compound & space group & system & theory & result \\
\hline
Fe$_2$Sc$_3$Si$_4$ & C2/m, #12 & - & DFT (r2SCAN) & V/N 15.7 Å3/atom \\
GeMnTa & P-62m, #189 & - & DFT (r2SCAN) & ρλ product along the least favorable axis 26.8 ×10⁻¹⁶ Ω m²; current spin polarization -45 % \\
BiF$_9$Xe & P-1, #2 & - & hybrid DFT (HSE06) & theoretical min. direct gap 3.86 eV; theoretical E$_g$ (with SOC) 3.93 eV; theoretical lowest direct energy gap with spin–orbit effects 3.93 eV \\
CScSeY & P6$_3$mc, #186 & - & hybrid DFT (HSE06) & theoretical E$_{gap}$ 0.35 eV \\
Rb2NiF4 & I4/mmm & - & r²SCAN+U & band gap pressure coefficient 27.3 meV/GPa; theoretical dE_g/d ln V -1.31 eV; theoretical hydrostatic deformation potential of the lowest direct gap (dE/d ln V) -1.39 eV; d ln M/d ln V 0.01; bulk modulus −V(∂P/∂V) 48.1 GPa \\
B19 IrMo & - & - & DFT (r2SCAN) & free-carrier plasma frequency 6.85 eV; Fermi-surface rms average of v$_F$ 6.38 ×10⁵ m/s; electrical resistivity times electron MFP 7.03 ×10⁻¹⁶ Ω m²; lowest Drude plasma frequency 6.56 eV; highest plasma frequency ω$_p$ in any direction 7.34 eV; ρλ product along the best axis 5.94 ×10⁻¹⁶ Ω m² \\
Al$_3$Au$_2$NiZr$_3$ & P-62m, #189 & - & DFT (r2SCAN) & wavelength of the reflectance dip 400 nm; reflectivity at the bottom of the spectral dip 46 % \\
IrMgMnO$_6$ & P-31c, #163 & - & hybrid DFT (HSE06) & theoretical min. direct gap 0.81 eV \\
B$_2$Ba$_2$MgS$_6$ & R-3m, #166 & - & DFT (r2SCAN) & D$_{calc}$ 3.43 g/cm3 \\
RbSSeTb & R3m, #160 & - & r²SCAN+rVV10 shifted to the HSE06 gap & long-wavelength refractive index 2.22; high-frequency dielectric constant 4.91; RI at 589 nm 2.34; long-wavelength refractive-index anisotropy 0.099; Δn(589 nm) 0.134; Abbe number 13 \\
As$_2$Rb$_2$Sn & Ibam, #72 & 119Sn Mössbauer parameters & r²SCAN+rVV10 & δ(Sn) relative to CaSnO$_3$ or SnO$_2$ 1.72 mm/s; ΔE$_Q$(Sn) 0.04 mm/s; zz component of the Sn electric-field-gradient tensor in its principal axis system -0.51 ×10²¹ V/m²; η$_Q$(Sn) 0.56 \\
F$_6$HHgK & P-1, #2 & - & DFT (r2SCAN) & energy above the convex hull 0.0 meV per atom; atomization energy per atom 2.68 eV per atom; D$_{calc}$ 4.56 g/cm3; E$_{form}$ (SOC) -1.707 eV per atom \\
AgAu5Zn6 & Immm & - & DFT (r2SCAN) & Re(ε) at 633 nm -13; imaginary permittivity ε″ at 633 nm 11 \\
La2YAg3 & P4/mmm & - & DFT (r2SCAN) & interband part of Im ε(ω) at a photon energy of 0.5 eV 49; interband part of Im ε(ω) at a photon energy of 0.75 eV 36; interband part of Im ε(ω) at a photon energy of 1 eV 29; interband part of Im ε(ω) at a photon energy of 1.25 eV 17; interband part of Im ε(ω) at a photon energy of 1.5 eV 13; interband part of Im ε(ω) at a photon energy of 2 eV 8.8 \\
Au$_2$InTm$_2$ & P4/mbm, #127 & - & DFT (r2SCAN) & ρλ product along the least favorable axis 28.8 ×10⁻¹⁶ Ω m² \\
CaAl6(SO4)4(OH)12 & R-3m & - & r²SCAN+rVV10 shifted to the HSE06 gap & long-wavelength refractive index 1.60; high-frequency dielectric constant 2.55; RI at 589 nm 1.61; long-wavelength refractive-index anisotropy 0.007; Δn(589 nm) 0.008; Abbe number 94 \\